Relaxed structures from a DFT study of Al(CH3)2 adsorbed on Al-terminated RuAl(100) precovered with 2.5 Me-amd per nm²

They can include metastable forms and reference structures, such as a clean host or a free molecule. Learned potentials proposed many of the starting structures, and made any amorphous part.

A slab (Al73C18H42N8Ru54), relaxed in rev-vdW-DF2 with the first 72 atoms held:
195
Lattice="12.6974 0 0 0 12.6974 0 0 0 27.5" pbc="T T F"
Al 0 0 6
Al 4.233 0 6
Al 8.465 0 6
Al 2.116 2.116 6
Al 6.349 2.116 6
Al 10.581 2.116 6
Al 0 4.233 6
Al 4.233 4.233 6
Al 8.465 4.233 6
Al 2.116 6.349 6
Al 6.349 6.349 6
Al 10.581 6.349 6
Al 0 8.465 6
Al 4.233 8.465 6
Al 8.465 8.465 6
Al 2.116 10.581 6
Al 6.349 10.581 6
Al 10.581 10.581 6
Ru 2.116 0 7.496
Ru 6.349 0 7.496
Ru 10.581 0 7.496
Ru 0 2.116 7.496
Ru 4.233 2.116 7.496
Ru 8.465 2.116 7.496
Ru 2.116 4.233 7.496
Ru 6.349 4.233 7.496
Ru 10.581 4.233 7.496
Ru 0 6.349 7.496
Ru 4.233 6.349 7.496
Ru 8.465 6.349 7.496
Ru 2.116 8.465 7.496
Ru 6.349 8.465 7.496
Ru 10.581 8.465 7.496
Ru 0 10.581 7.496
Ru 4.233 10.581 7.496
Ru 8.465 10.581 7.496
Al 0 0 8.993
Al 4.233 0 8.993
Al 8.465 0 8.993
Al 2.116 2.116 8.993
Al 6.349 2.116 8.993
Al 10.581 2.116 8.993
Al 0 4.233 8.993
Al 4.233 4.233 8.993
Al 8.465 4.233 8.993
Al 2.116 6.349 8.993
Al 6.349 6.349 8.993
Al 10.581 6.349 8.993
Al 0 8.465 8.993
Al 4.233 8.465 8.993
Al 8.465 8.465 8.993
Al 2.116 10.581 8.993
Al 6.349 10.581 8.993
Al 10.581 10.581 8.993
Ru 2.116 0 10.489
Ru 6.349 0 10.489
Ru 10.581 0 10.489
Ru 0 2.116 10.489
Ru 4.233 2.116 10.489
Ru 8.465 2.116 10.489
Ru 2.116 4.233 10.489
Ru 6.349 4.233 10.489
Ru 10.581 4.233 10.489
Ru 0 6.349 10.489
Ru 4.233 6.349 10.489
Ru 8.465 6.349 10.489
Ru 2.116 8.465 10.489
Ru 6.349 8.465 10.489
Ru 10.581 8.465 10.489
Ru 0 10.581 10.489
Ru 4.233 10.581 10.489
Ru 8.465 10.581 10.489
Al 8.45 0.007 11.948
Al 2.134 2.116 11.945
Al 4.224 4.231 11.947
Al 2.106 6.35 11.947
Al 10.572 10.573 11.942
Al 0.003 12.694 11.929
Al 6.363 2.1 11.963
Al 10.572 2.135 11.957
Al 8.48 4.242 11.978
Al 12.683 4.251 11.974
Al 10.581 6.348 11.97
Al 6.364 6.375 11.974
Al 12.682 8.441 11.966
Al 4.26 8.484 11.994
Al 8.444 8.451 12.01
Al 2.137 10.582 11.959
Al 6.324 10.558 12.009
Al 4.244 12.684 11.957
Ru 6.351 0.033 13.547
Ru 10.58 0.034 13.467
Ru 4.271 2.122 13.533
Ru 8.483 2.133 13.541
Ru 12.693 2.125 13.465
Ru 2.087 4.223 13.511
Ru 6.369 4.19 13.473
Ru 10.576 4.212 13.541
Ru 4.237 6.364 13.484
Ru 2.078 8.495 13.484
Ru 0.002 10.562 13.472
Ru 8.45 10.573 13.488
Ru 2.115 12.677 13.483
Ru 12.696 6.341 13.573
Ru 8.473 6.352 13.555
Ru 10.607 8.473 13.557
Ru 4.22 10.572 13.591
Ru 6.329 8.443 13.88
Al 4.223 0 14.735
Al 8.482 0.004 14.723
Al 12.689 0.003 14.688
Al 2.116 2.093 14.709
Al 4.228 4.253 14.723
Al 2.125 6.357 14.704
Al 10.593 10.631 14.708
Al 6.362 6.185 14.758
Al 10.58 6.326 14.75
Al 10.622 2.135 14.911
Al 8.464 4.2 14.943
Al 12.662 4.172 14.938
Al 4.033 8.47 14.88
Al 8.559 8.525 14.945
Al 2.044 10.6 14.919
Al 6.391 10.679 14.894
Al 6.411 2.164 14.965
Al 0.052 8.493 14.952
Al 6.025 8.352 16.458
N 10.963 2.125 16.859
N 6.45 2.554 16.918
N 0.024 3.681 16.882
N 8.306 3.993 16.909
N 0.398 8.649 16.911
H 2.987 8.623 16.867
N 8.649 9.105 16.935
N 1.608 10.656 16.871
H 10.206 4.848 17.044
N 6.614 10.211 17.032
H 2.636 12.47 16.963
H 9.147 1.123 17.085
H 4.754 1.344 17.074
H 1.607 5.035 17.066
H 12.518 6.648 17.05
C 4.001 8.302 17.147
H 10.184 7.732 17.182
H 4.748 11.082 17.336
C 11.983 2.732 17.483
H 3.918 7.258 17.488
C 0.954 9.698 17.543
C 7.886 10.007 17.521
C 10.088 1.26 17.646
C 7.32 3.359 17.558
C 1.145 4.226 17.648
H 10.67 9.376 17.598
C 2.076 11.807 17.639
C 5.326 2.044 17.701
C 9.35 4.64 17.704
C 0.128 7.462 17.724
C 9.834 8.657 17.659
H 10.52 0.254 17.812
H 1.945 3.48 17.824
H 6.033 6.111 17.823
C 5.737 11.092 17.813
H 6.097 12.132 17.802
H 7.648 6.843 17.924
C 6.576 7.069 17.899
H 4.62 2.844 17.999
H 4.244 8.927 18.026
H 1.242 12.409 18.048
H 9.021 5.595 18.147
H 1.032 7.129 18.263
H 9.722 3.995 18.517
H 12.021 7.598 18.468
H 2.737 11.524 18.479
H 5.64 1.51 18.615
H 9.82 1.696 18.624
H 0.834 4.639 18.624
H 8.023 11.84 18.628
H 9.607 8.441 18.717
C 8.354 10.794 18.713
H 9.446 10.782 18.798
C 12.348 2.32 18.894
H 6.297 7.507 18.878
H 5.629 10.757 18.861
H 0.74 2.206 18.988
C 7.154 3.553 19.051
C 0.866 9.799 19.05
H 11.884 1.372 19.181
H 6.108 3.788 19.29
H 7.77 4.369 19.434
H 0.608 10.822 19.356
H 0.118 9.12 19.47
H 1.839 9.558 19.513
H 7.411 2.632 19.602
H 12.044 3.085 19.628
H 7.93 10.393 19.649

A slab (Al73C18H42N8Ru54), relaxed in rev-vdW-DF2 with the first 72 atoms held:
195
Lattice="12.6974 0 0 0 12.6974 0 0 0 27.5" pbc="T T F"
Al 0 0 6
Al 4.233 0 6
Al 8.465 0 6
Al 2.116 2.116 6
Al 6.349 2.116 6
Al 10.581 2.116 6
Al 0 4.233 6
Al 4.233 4.233 6
Al 8.465 4.233 6
Al 2.116 6.349 6
Al 6.349 6.349 6
Al 10.581 6.349 6
Al 0 8.465 6
Al 4.233 8.465 6
Al 8.465 8.465 6
Al 2.116 10.581 6
Al 6.349 10.581 6
Al 10.581 10.581 6
Ru 2.116 0 7.496
Ru 6.349 0 7.496
Ru 10.581 0 7.496
Ru 0 2.116 7.496
Ru 4.233 2.116 7.496
Ru 8.465 2.116 7.496
Ru 2.116 4.233 7.496
Ru 6.349 4.233 7.496
Ru 10.581 4.233 7.496
Ru 0 6.349 7.496
Ru 4.233 6.349 7.496
Ru 8.465 6.349 7.496
Ru 2.116 8.465 7.496
Ru 6.349 8.465 7.496
Ru 10.581 8.465 7.496
Ru 0 10.581 7.496
Ru 4.233 10.581 7.496
Ru 8.465 10.581 7.496
Al 0 0 8.993
Al 4.233 0 8.993
Al 8.465 0 8.993
Al 2.116 2.116 8.993
Al 6.349 2.116 8.993
Al 10.581 2.116 8.993
Al 0 4.233 8.993
Al 4.233 4.233 8.993
Al 8.465 4.233 8.993
Al 2.116 6.349 8.993
Al 6.349 6.349 8.993
Al 10.581 6.349 8.993
Al 0 8.465 8.993
Al 4.233 8.465 8.993
Al 8.465 8.465 8.993
Al 2.116 10.581 8.993
Al 6.349 10.581 8.993
Al 10.581 10.581 8.993
Ru 2.116 0 10.489
Ru 6.349 0 10.489
Ru 10.581 0 10.489
Ru 0 2.116 10.489
Ru 4.233 2.116 10.489
Ru 8.465 2.116 10.489
Ru 2.116 4.233 10.489
Ru 6.349 4.233 10.489
Ru 10.581 4.233 10.489
Ru 0 6.349 10.489
Ru 4.233 6.349 10.489
Ru 8.465 6.349 10.489
Ru 2.116 8.465 10.489
Ru 6.349 8.465 10.489
Ru 10.581 8.465 10.489
Ru 0 10.581 10.489
Ru 4.233 10.581 10.489
Ru 8.465 10.581 10.489
Al 8.454 0.004 11.939
Al 2.132 2.114 11.943
Al 4.229 4.233 11.943
Al 10.58 10.57 11.949
Al 0.006 12.688 11.932
Al 4.238 12.687 11.947
Al 6.365 2.113 11.962
Al 10.573 2.134 11.956
Al 8.478 4.245 11.983
Al 12.681 4.255 11.975
Al 2.105 6.348 11.951
Al 10.577 6.348 11.979
Al 6.369 6.378 11.992
Al 8.444 8.44 12.007
Al 12.677 8.443 11.968
Al 4.256 8.482 11.974
Al 2.13 10.583 11.96
Al 6.331 10.558 12.007
Ru 6.352 0.034 13.528
Ru 10.588 0.024 13.463
Ru -0.001 2.122 13.457
Ru 4.267 2.116 13.506
Ru 8.483 2.126 13.53
Ru 2.082 4.228 13.51
Ru 6.374 4.206 13.494
Ru 10.58 4.209 13.544
Ru 4.246 6.357 13.483
Ru 2.066 8.49 13.479
Ru 0.007 10.56 13.499
Ru 8.456 10.572 13.484
Ru 2.114 12.669 13.494
Ru 0.006 6.342 13.593
Ru 8.454 6.338 13.59
Ru 10.609 8.47 13.561
Ru 4.225 10.592 13.562
Ru 6.32 8.46 13.864
Al 4.228 0.01 14.726
Al 8.486 0.005 14.697
Al 12.693 0.003 14.699
Al 2.117 2.093 14.702
Al 4.219 4.237 14.697
Al 2.145 6.363 14.73
Al 10.587 10.623 14.734
Al 10.575 6.325 14.755
Al 4.063 8.482 14.759
Al 10.631 2.122 14.902
Al 6.395 2.17 14.945
Al 12.662 4.17 14.939
Al 6.348 6.177 14.877
Al 8.546 8.522 14.882
Al 2.069 10.574 14.934
Al 6.389 10.697 14.928
Al 8.481 4.166 14.956
Al 0.04 8.493 14.972
Al 6.199 8.201 16.45
N 11.039 2.047 16.84
H 4.42 1.911 16.944
N 6.409 2.55 16.901
N 0.037 3.671 16.876
N 8.384 3.82 16.935
H 6.484 5.213 16.886
N 0.369 8.639 16.931
N 1.734 10.55 16.887
N 6.89 10.837 16.922
H 2.85 12.311 16.981
H 9.283 0.953 17.076
H 10.144 4.932 17.109
H 1.501 5.145 17.102
H 12.231 6.729 17.073
N 8.028 8.831 17.056
C 6.152 6.22 17.178
H 5.414 12.273 17.177
H 9.015 7.025 17.323
C 12.054 2.67 17.457
H 5.106 6.123 17.508
C 7.804 10.101 17.526
H 7.022 0.178 17.581
C 10.23 1.114 17.619
C 5.177 2.286 17.649
C 7.387 3.189 17.572
C 1.04 9.619 17.559
C 6.367 11.991 17.646
H 10.707 0.122 17.737
C 1.123 4.271 17.65
C 12.603 7.516 17.747
H 4.481 9.859 17.666
C 2.297 11.65 17.666
H 1.987 3.59 17.78
C 9.388 4.477 17.767
C 8.962 8.001 17.817
H 3.903 8.182 17.754
H 9.976 8.428 17.806
C 4.807 8.817 17.778
H 4.771 3.208 18.106
H 6.769 6.455 18.066
H 1.516 12.275 18.14
H 0.722 7.076 18.345
H 9.927 3.776 18.423
H 8.949 5.264 18.405
H 11.783 7.78 18.438
H 5.292 1.537 18.452
H 9.66 10.402 18.542
H 2.994 11.309 18.452
H 9.97 1.503 18.62
H 0.794 4.609 18.648
C 8.589 10.6 18.706
H 6.168 11.75 18.704
C 12.482 2.211 18.836
H 5.242 8.699 18.791
H 0.881 2.173 18.902
H 8.643 7.852 18.866
H 8.456 11.676 18.857
H 12.096 1.215 19.075
C 7.311 3.236 19.083
C 1.029 9.7 19.071
H 6.716 4.11 19.405
H 0.741 10.711 19.396
H 6.826 2.341 19.49
H 8.3 3.327 19.542
H 0.339 8.989 19.531
H 2.038 9.51 19.472
H 12.139 2.906 19.621
H 8.302 10.078 19.634

A slab (Al73C18H42N8Ru54), relaxed in rev-vdW-DF2 with the first 72 atoms held:
195
Lattice="12.6974 0 0 0 12.6974 0 0 0 27.5" pbc="T T F"
Al 0 0 6
Al 4.233 0 6
Al 8.465 0 6
Al 2.116 2.116 6
Al 6.349 2.116 6
Al 10.581 2.116 6
Al 0 4.233 6
Al 4.233 4.233 6
Al 8.465 4.233 6
Al 2.116 6.349 6
Al 6.349 6.349 6
Al 10.581 6.349 6
Al 0 8.465 6
Al 4.233 8.465 6
Al 8.465 8.465 6
Al 2.116 10.581 6
Al 6.349 10.581 6
Al 10.581 10.581 6
Ru 2.116 0 7.496
Ru 6.349 0 7.496
Ru 10.581 0 7.496
Ru 0 2.116 7.496
Ru 4.233 2.116 7.496
Ru 8.465 2.116 7.496
Ru 2.116 4.233 7.496
Ru 6.349 4.233 7.496
Ru 10.581 4.233 7.496
Ru 0 6.349 7.496
Ru 4.233 6.349 7.496
Ru 8.465 6.349 7.496
Ru 2.116 8.465 7.496
Ru 6.349 8.465 7.496
Ru 10.581 8.465 7.496
Ru 0 10.581 7.496
Ru 4.233 10.581 7.496
Ru 8.465 10.581 7.496
Al 0 0 8.993
Al 4.233 0 8.993
Al 8.465 0 8.993
Al 2.116 2.116 8.993
Al 6.349 2.116 8.993
Al 10.581 2.116 8.993
Al 0 4.233 8.993
Al 4.233 4.233 8.993
Al 8.465 4.233 8.993
Al 2.116 6.349 8.993
Al 6.349 6.349 8.993
Al 10.581 6.349 8.993
Al 0 8.465 8.993
Al 4.233 8.465 8.993
Al 8.465 8.465 8.993
Al 2.116 10.581 8.993
Al 6.349 10.581 8.993
Al 10.581 10.581 8.993
Ru 2.116 0 10.489
Ru 6.349 0 10.489
Ru 10.581 0 10.489
Ru 0 2.116 10.489
Ru 4.233 2.116 10.489
Ru 8.465 2.116 10.489
Ru 2.116 4.233 10.489
Ru 6.349 4.233 10.489
Ru 10.581 4.233 10.489
Ru 0 6.349 10.489
Ru 4.233 6.349 10.489
Ru 8.465 6.349 10.489
Ru 2.116 8.465 10.489
Ru 6.349 8.465 10.489
Ru 10.581 8.465 10.489
Ru 0 10.581 10.489
Ru 4.233 10.581 10.489
Ru 8.465 10.581 10.489
Al 8.454 0.005 11.939
Al 2.131 2.114 11.943
Al 4.229 4.234 11.943
Al 10.579 10.57 11.949
Al 0.005 12.688 11.933
Al 4.237 12.687 11.946
Al 6.364 2.114 11.962
Al 10.573 2.134 11.956
Al 8.477 4.245 11.983
Al 12.681 4.255 11.975
Al 2.105 6.348 11.951
Al 10.577 6.349 11.979
Al 6.368 6.378 11.992
Al 8.444 8.441 12.007
Al 12.677 8.443 11.968
Al 4.256 8.482 11.974
Al 2.13 10.583 11.96
Al 6.331 10.559 12.007
Ru 6.351 0.035 13.527
Ru 10.587 0.025 13.464
Ru 4.266 2.117 13.506
Ru 8.482 2.127 13.53
Ru 12.696 2.123 13.458
Ru 2.081 4.228 13.51
Ru 6.373 4.208 13.493
Ru 10.579 4.21 13.544
Ru 4.246 6.358 13.484
Ru 2.065 8.49 13.479
Ru 0.006 10.56 13.498
Ru 8.454 10.573 13.484
Ru 2.112 12.669 13.494
Ru 0.005 6.342 13.593
Ru 8.453 6.339 13.59
Ru 10.608 8.47 13.56
Ru 4.223 10.592 13.562
Ru 6.319 8.462 13.865
Al 4.226 0.011 14.725
Al 8.485 0.007 14.697
Al 12.692 0.003 14.7
Al 2.116 2.093 14.702
Al 4.218 4.238 14.697
Al 2.144 6.364 14.73
Al 10.586 10.624 14.735
Al 10.574 6.326 14.755
Al 4.062 8.483 14.76
Al 10.629 2.123 14.902
Al 6.394 2.171 14.944
Al 12.661 4.17 14.94
Al 6.347 6.179 14.877
Al 8.545 8.524 14.882
Al 2.067 10.574 14.935
Al 6.386 10.7 14.928
Al 8.479 4.168 14.955
Al 0.038 8.493 14.97
Al 6.197 8.204 16.451
N 11.028 2.054 16.842
H 4.428 1.883 16.948
N 6.406 2.556 16.899
N 0.03 3.674 16.878
N 8.38 3.826 16.935
H 6.478 5.217 16.882
N 0.361 8.641 16.927
N 1.728 10.55 16.888
N 6.875 10.845 16.922
H 2.872 12.293 16.988
H 9.268 0.965 17.074
H 10.149 4.924 17.102
H 1.496 5.147 17.103
H 12.242 6.723 17.07
N 8.02 8.844 17.063
C 6.152 6.224 17.18
H 5.393 12.277 17.167
H 9.029 7.049 17.327
C 12.04 2.679 17.462
H 5.108 6.131 17.515
C 7.788 10.113 17.531
H 6.997 0.186 17.583
C 10.211 1.13 17.622
C 5.174 2.29 17.646
C 7.38 3.2 17.571
C 1.025 9.625 17.557
C 6.343 11.997 17.643
C 1.114 4.276 17.654
C 12.597 7.517 17.745
H 3.892 8.183 17.743
H 4.471 9.86 17.664
C 2.293 11.65 17.667
H 10.687 0.139 17.754
H 1.975 3.594 17.791
C 9.385 4.487 17.763
C 8.96 8.023 17.825
H 9.969 8.463 17.82
C 4.796 8.818 17.773
H 4.748 3.217 18.074
H 6.777 6.453 18.065
H 1.512 12.294 18.116
H 9.913 3.791 18.433
H 8.95 5.288 18.384
H 0.713 7.091 18.356
H 11.765 7.775 18.423
H 5.298 1.567 18.472
H 2.965 11.305 18.472
H 9.943 1.529 18.617
H 0.781 4.621 18.649
H 9.638 10.435 18.551
C 8.564 10.616 18.716
H 6.136 11.754 18.699
C 12.45 2.231 18.85
H 5.227 8.695 18.788
H 0.847 2.22 18.942
H 8.639 7.865 18.871
H 8.416 11.688 18.874
H 12.083 1.226 19.078
C 7.288 3.253 19.081
C 0.996 9.709 19.069
H 6.598 4.059 19.388
H 0.766 10.734 19.392
H 6.892 2.314 19.488
H 0.257 9.04 19.516
H 1.986 9.455 19.485
H 12.069 2.916 19.627
H 8.254 3.449 19.553
H 8.284 10.083 19.64
